First-principles data

fluorine incorporated in place of oxygen in an amorphous In-Ga-O network (In-to-Ga ratio of 2 to 1) (at an O site originally bonded to Ga at 1.90 Å, In at 2.14 Å, In at 2.20 Å, In at 2.43 Å, Fermi level at the conduction band minimum, against ½F2 and ½O2) was studied in HSE06 (relaxed in HSE06) (remark: a learned potential made the glass; not checked against measurements; one site in one model; includes a lasting rearrangement of the glass), where its formation energy (charge -1) equals 2.24 eV.
Within DD-r2SCAN, Ti incorporated on the Hf sublattice neighboring F incorporated on the O sublattice in o-HfO2 [Pca21] (in its lowest form at each charge) (remark: the supercell may bias an open shell's anisotropy; not checked against measurements) is found to have a slope of the formation energy with tensile biaxial strain in the (001) plane (charge 0) of 43 meV/% and a slope of the formation energy with tensile strain under uniaxial stress along [100] (charge 0) of 16 meV/%.
a neutral Ni atom interacting with a neutral Sr atom in vacuum (lowest electronic state found, the interaction energy over the bare nuclei's repulsion) was studied in scalar-relativistic r2SCAN (remark: not checked against measurements), where its screening function (0.25 Å apart) equals 0.176, its screening function (0.3 Å apart) equals 0.138, its screening function (0.35 Å apart) equals 0.107, its screening function (0.4 Å apart) equals 0.0850, its screening function (0.45 Å apart) equals 0.0687 and its screening function (0.5 Å apart) equals 0.0556.
A Cl atom (bonded to 3 Ru of the surface) of reacted WOCl4 (split into Cl3OW (on O and Ru) and Cl (on Ru)) on Ru(0001)-(2×2) with 0.25 ML of O in hcp sites (coverage 0.99 per nm²) was studied in RPBE ΔSCF on r2SCAN+rVV10 geometries (remark: not checked against measurements; other products may be lower), where its core-level Cl 2p3/2 binding-energy shift (relative to Cl bonded to W in gaseous WOCl4, after adding the adsorbate-free surface's work function) equals -2.37 eV.